Li on Ga's site next to a vacancy of N in wurtzite GaN (P63mc) (net spin 1 μB at charge 0 and 0 μB at charge -1, in a metastable form at charge -1) was studied in DFT-r2SCAN (remark: one charge is never the lowest (negative U); such barriers missed their lab check, and real ones can be far lower), where its E_b,n (classical, CC diagram, q = 0 before capture) equals 0.15 eV.
The vacancy–Li complex (VIn–LiZn) in InGaZnO₄ (P2/m) (ordered cation arrangement, at the In site with 6 O nearest neighbours, mean distance 2.19 Å, net magnetization 2 μB in charge state -2 and 1 μB in charge state -3) was studied in DFT-r2SCAN (remark: one charge is never the lowest (negative U); the pair isn't bound at some charges; from an extrapolated curve; such barriers missed their lab check, and real ones can be far lower), where its E_b,n (classical, CC diagram, q = -2 before capture) equals 0.16 eV, its ΔE_b for e⁻ capture (Marcus), initial charge state -2 equals 0.31 eV, its classical hole capture barrier at charge -3 from the configuration coordinate diagram equals 0.06 eV and its Marcus barrier for hole capture in charge state -3 equals 0.02 eV.
Within HISS, substitutional Cr on the Si site (CrSi) in beta-Si₃N₄ (total magnetization (μB): 2 for q = 0, 3 for q = -1) (remark: from an extrapolated curve; such barriers missed their lab check, and real ones can be far lower) is found to have an E_b,n (classical, CC diagram, q = 0 before capture) of 2.45 eV.
Within DFT-HSE06, substitutional C on the O site (CO) in baddeleyite-type HfO₂ (at the O site with 4 Hf neighbors (average distance 2.20 Å), spin moment 0 μB in the 0 charge state and 1 μB in the -1 charge state) (remark: one charge is never the lowest (negative U); a lower electronic state was found; the carrier changes its orbital on the way; one vibration describes it poorly; from an extrapolated curve; such barriers missed their lab check, and real ones can be far lower) is found to have an E_b,n (classical, CC diagram, q = 0 before capture) of 0.05 eV and a ΔE_b for e⁻ capture (Marcus), initial charge state 0 of 0.00 eV.
Ag on Si's site next to interstitial H in diamond cubic Si (Fd-3m) (net spin 1 μB at charge -1 and 0 μB at charge -2) was studied in DFT-HSE06 (remark: one charge would lose its carrier to a band; this level is far from its measurements; from an extrapolated curve; such barriers missed their lab check, and real ones can be far lower), where its classical hole capture barrier at charge -2 from the configuration coordinate diagram equals 2.43 eV.
Within DFT-r2SCAN, substitutional Te on the O site (TeO) in beta-Ga₂O₃ (C2/m) (at the O site with 3 Ga neighbors (average distance 1.91 Å), spin moment 1 μB in the +1 charge state and 0 μB in the 0 charge state) (remark: one charge is never the lowest (negative U); the host also self-traps holes; such barriers missed their lab check, and real ones can be far lower) is found to have a classical hole capture barrier at charge 0 from the configuration coordinate diagram of 0.09 eV and a Marcus barrier for hole capture in charge state 0 of 0.05 eV.
Substitutional O on the P site (OP) in zinc-blende GaP (F4̄3m) (total magnetization (μB): 1 for q = 0, 0 for q = -1) was studied in DFT-r2SCAN (remark: one vibration describes it poorly; from an extrapolated curve; such barriers missed their lab check, and real ones can be far lower), where its classical hole capture barrier at charge -1 from the configuration coordinate diagram equals 0.06 eV.
Within HISS, interstitial O (Oᵢ) in corundum (Al₂O₃) (total magnetization (μB): 2 for q = +2, 1 for q = +1) (remark: the same atoms are lower as another defect; the spin is unsure; such barriers missed their lab check, and real ones can be far lower) is found to have a classical hole capture barrier at charge +1 from the configuration coordinate diagram of 0.23 eV.